When In2MnZr6 (P-62m) is calculated with r2SCAN meta-GGA, the net spin moment is 0.0 Bohr magnetons per atom.